beta-Si3N4 [P6_3/m], Au incorporated on the Si sublattice (AuSi), charge +1, spin 1, about C1 symmetry, nucleus: Si with 4 N at 1.70 to 1.77 Å, 1.77 Å from the atom with the most spin by DD-PBE0 on HSE06 geometries (remark: the isotropic part lacks core polarization) => ²⁹Si a_iso 9.02 MHz, axial component b of the ²⁹Si hyperfine tensor (A∥ = a + 2b) -0.28 MHz
reaction MoO(acac)2(OH)* → MoO(acac)2* + OH* on Mo(110), acac: acetylacetonate by r2SCAN+rVV10//rev-vdW-DF2 (remark: this method puts whole depositions too far uphill) => reaction energy for separately adsorbed reactants and products -0.68 eV
N dangling bond (backed by two Ga and one Al) with O in place of the N near the interface of SiO2 on the polar faces of Al0.25Ga0.75N, distance from interface 2 1.1 Å, within Al0.25Ga0.75N, (000-1) N-face in contact with SiO2 by DFT-HSE06 (remark: one site in one model; shallow levels aren't counted) => thermodynamically stable charge state for all Fermi levels in the Al0.25Ga0.75N gap 0.00 e
dissociation of adsorbed PH2 into adsorbed PH and H on the Al/Ni-terminated NiAl(110) surface by r2SCAN+rVV10//rev-vdW-DF2 (remark: the same calculation in rev-vdW-DF2 missed its lab check) => activation energy from the adsorbed reactant 0.29 eV
amorphous Al2O3 with 7.2 OH/nm², reaction O-H* + hexyne → O-(hexyne·H)* (hexyne = 3-hexyne), 1.11 nm² surface unit cell, gas-phase pressure of 10 Pa by transition-state theory on rev-vdW-DF2//r2SCAN+rVV10 (remark: this method missed its lab check on sticking probabilities; a lower path may exist; includes a surface proton's move; one patch of a glass that a learned potential made; the product can fall back, so it assumes a further step that takes 1 s; the slab has a lower form) => log10 of the net rate per site in s⁻¹ at 150 °C, ignoring competing reactions -11.7, log10 of the net rate per site in s⁻¹ at 250 °C, ignoring competing reactions -10.4, log10 of the net rate per site in s⁻¹ at 350 °C, ignoring competing reactions -11.1, log10 of the net rate per site in s⁻¹ at 450 °C, ignoring competing reactions -11.6
monoclinic HfO2 [P2_1/c], C-F pair (CO–FO), charge 0, spin 1/2, on the O site with 4 Hf at a mean 2.20 Å and the O site with 3 Hf at a mean 2.08 Å, about C1 symmetry, nucleus: O with 4 Hf at 2.15 to 2.29 Å, 2.57 Å from the atom with the most spin by r2SCAN on HSE06 geometries (remark: this charge is never the stable one) => ¹⁷O NQCC -0.98 MHz, ∫(ρ↑ − ρ↓) dV over the atom's Voronoi cell 0.067 electrons
helium–nitrogen neutral-atom pair in isolation, lowest state identified, atoms colliding head-on, vs. initial relative kinetic energy by scalar-relativistic MP2 (remark: not checked against measurements) => r_min at 1 eV 1.653 Å, r_min at 3 eV 1.347 Å, r_min at 10 eV 0.745 Å, r_min at 30 eV 0.549 Å, r_min at 100 eV 0.375 Å, r_min at 300 eV 0.235 Å
tetragonal (P42/nmc) phase of ZrO2 doped with Gd on 6.25% of cation sites, with 1.56% of the O sites vacant for charge compensation, εxx = εyy = +1% referred to the polar phase's (001) plane, this phase's own lowest-energy orientation, one SQS realization, Zr30Gd2O63 by HSE06 on r2SCAN+rVV10 geometries (remark: not checked against measurements; 4f levels left out) => calculated electronic band gap (counting any defect levels) 5.56 eV
NH3* → NH2* + H* on Cp-precovered Rh(111) (1.3 Cp/nm²), surface cell area 1.57 nm² by RPBE//rev-vdW-DF2 => activation energy from the adsorbed reactant 1.42 eV, transition-state energy relative to the separately adsorbed products 1.18 eV, transition-state energy relative to the gas-phase reactant 1.01 eV
amorphous SiO2 after drying, with 1.4 free OH/nm² and exposed, strained Si centers, Cl atom (in Cl5Ta; bonded to Ta; Cl-Ta 2.26 Å) of reacted TaCl5 (inserted into a surface Si-O bond), adsorbate coverage of 0.69 per nm² by r2SCAN ΔSCF on r2SCAN+rVV10 geometries (remark: not checked against measurements; one small patch, and a learned potential made the glass; the surface is metastable, as it has a lower form; other products may be lower) => Cl 2p3/2 binding energy shift relative to the average over inequivalent Cl atoms bonded to Ta in gas-phase TaCl5 -0.67 eV, initial-state part of the Cl 2p3/2 shift (relative to Cl bonded to Ta in gaseous TaCl5, the mean over its unlike such atoms) 0.07 eV, final-state (screening) part of the Cl 2p3/2 shift (relative to Cl bonded to Ta in gaseous TaCl5, the mean over its unlike such atoms) -0.74 eV
a-InGaZnO4, O atom (bonded to 1 In, 1 Ga and 1 Zn at 1.86 to 2.09 Å), no defects, quench #1 by DFT-r2SCAN (remark: such values missed their lab check; a learned potential made the glass) => ¹⁷O QCC (C_Q) 4.49 MHz, EFG tensor asymmetry 0.59
post-reaction complex for the gas-phase ligand metathesis HfI4 + Al(CH3)3 → Hf(CH3)I3 + Al(CH3)2I, spin multiplicity 1 by PW6B95-D3(BJ)//ωB97X-D3(BJ) (remark: not checked against measurements) => ΔH_298 with respect to the isolated reactants -62.6 kJ mol⁻¹
Co-site Ni at the Σ11 symmetric tilt grain boundary with (113) boundary plane and [1-10] tilt axis in fluorite CoSi2, lowest-energy site, one solute atom per 0.94 nm² by DFT-r2SCAN => distance between the nickel solute and its closest silicon neighbor 2.33 Å, distance between the nickel solute and its closest cobalt neighbor 2.52 Å, Bader charge of the Ni solute -0.93 e, V_Vor(Ni solute) 11.1 Å^3
Ti(CH3CH(CH3)O)4 adsorbed on Al-terminated Al3Ti(110) by detailed balance with unit sticking on r2SCAN+rVV10//rev-vdW-DF2 (remark: the same calculation in rev-vdW-DF2 missed its lab check on binding energies) => desorption rate constant at 200 °C, log10(k/s⁻¹) -13.1, desorption rate constant at 300 °C, log10(k/s⁻¹) -6.7, desorption rate constant at 400 °C, log10(k/s⁻¹) -2.3
N at the Σ9 symmetric tilt grain boundary with [1-10] tilt axis and (114) habit plane in fcc Cu, 1.08 nm² per solute atom by DFT-PBEsol (remark: the same calculation in r2SCAN missed its lab check) => solute trapping energy at the most stable trap site relative to an interstitial site in bulk Cu, negative if trapped -0.54 eV
Si0.5Ge0.5(100)-(2×1), with one H on each dimer atom, after adsorbing 4.9 HCl per nm², 1.23 nm² surface cell by r2SCAN+rVV10 (remark: a rebuilt layer, which a real surface needn't reach; one random arrangement of the alloy) => q_Ge from Bader analysis before modification, averaged over surface Ge that will bond to 1 added H 0.19 e, mean Bader charge of surface Ge bonded to 1 added H, after modification 0.59 e, mean length of the intact back bonds to Ge, Si before the modification (surface Ge bonded to 1 H of the added atoms) 2.433 Å, mean length of the intact back bonds to Ge, Si after the modification (surface Ge bonded to 1 H of the added atoms) 2.405 Å
PdCa3 [Pnma], at the r2SCAN equilibrium geometry, lattice constants ordered c < a < b by r2SCAN + spin-orbit coupling => Fermi velocity averaged over the Fermi surface 4.08 ×10⁵ m/s
gas-phase dissociative electron attachment e⁻ + SiH2(OEt) → SiH(OEt) + H⁻ by PBE0-D3(BJ)//ωB97X-D3(BJ) (remark: not checked against measurements) => thermochemical onset at 0 K 1.80 eV
gaseous GaMe2(nBu) by PBE0-D3(BJ) => total dipole moment 0.57 D, HOMO eigenvalue -6.92 eV, calculated energy difference between the LUMO and the HOMO 6.63 eV, zero-point vibrational energy 506.7 kJ mol⁻¹, standard molar entropy at 298 K 446 J/(mol K), harmonic frequency of the strongest IR band 774 cm^-1
interface model of orthorhombic Hf0.5Zr0.5O2(100) on a-SiO2, Zr atom (bonded to 7 O at 2.03 to 2.26 Å; 5.4 Å from the defect's centre; 6.3 Å into the orthorhombic Hf0.5Zr0.5O2 from the interface) at interstitial H (charge +1; 2.2 Å into the orthorhombic Hf0.5Zr0.5O2 from the interface) in a stack by HSE06 ΔSCF (remark: atoms' shifts narrowly missed their lab check; one small model of the interface; the alloy is an ordered stand-in) => Zr 3d core-level shift (CLS) referenced to the same atom in the defect-free cell 0.16 eV
(0001)-oriented wurtzite AlN between shorted (111)-oriented silver electrodes, 8 cation layers, fcc silver pseudomorphic to the film, single ferroelectric domain, abrupt junctions by r2SCAN+rVV10 (remark: not checked against measurements; the electrode is strained by up to 5.3%; an electrode reconstructed) => zero-field surface-normal polarization of the local structure at mid-thickness (layered hexagonal P6₃/mmc phase taken as P = 0) 131.5 μC/cm², electric displacement field at the center of the film 128.4 μC/cm², out-of-plane strain at the film center relative to bulk with the same in-plane lattice parameters -0.4 %
amorphous oxide with a metal composition of In:Ga:Zn = 2:1:1, In atom (neighbours O at 2.10, 2.18, 2.18, 2.20, 2.29 and 2.39 Å; nearest metal In at 3.20 Å; 5.14 Å from the defect) at an O vacancy (charge +1; the missing O was bonded to 3 In and 1 Zn; nearest metals In at 1.9 Å, Zn at 2.2 Å, In at 2.3 Å, In at 2.4 Å and Ga at 3.3 Å) by LAK on r2SCAN geometries (remark: not checked against measurements; a learned potential made the glass; the isotropic part lacks core polarization; this form is never the stable one in HSE06) => ¹¹⁵In Fermi contact hyperfine coupling 44.0 MHz, principal value of A(¹¹⁵In) with the smallest magnitude 43.4 MHz, principal value of A(¹¹⁵In) with the second-largest magnitude 43.5 MHz, principal hyperfine parameter Aii of ¹¹⁵In (largest in magnitude) 45.1 MHz
fourth intermediate in the aqueous cleavage of the Si-O bond of Si(OSiH3)3-OH (a cluster model of SiO2) by HF with HCl, 3 further explicit waters, etchant at 1 mol/L, its parts already together, associative path; at this point: adduct by ωB97M-V/SMD//B3LYP-D4 => Wiberg index of the scissile Si–O bond to the leaving group 0.31, IAO charge on the central Si atom 1.93 e, IAO charge on the leaving O -0.68 e, WBI of the newly formed Si–F bond 0.53
tetragonal (P42/nmc) phase of Hf0.5Zr0.5O2 doped with Be on 3.12% of cation sites, with 1.56% of the O sites vacant for charge compensation, εxx = εyy = 0% referred to the polar phase's (001) plane, this phase's own lowest-energy orientation, one SQS realization, Zr16Hf15BeO63 by r2SCAN+rVV10 (remark: the tetragonal cell is distorted, and is tetragonal only on average) => density 7.993 g/cm³, effective polar vibrational mode frequency 244 cm^-1